| formula | symmetry | functional | remark | ΔE$_{mix}$ vs. I41/amd SrCaO$_{2}$ and I41/amd SrCaS$_{2}$ [meV atom⁻¹] |
|---|---|---|---|---|
| Ca$_{2}$O$_{3}$SSr$_{2}$ | Imm2 | GGA-PBEsol | doubtful: the cell and its end members may not have kept one structure | 162.8 |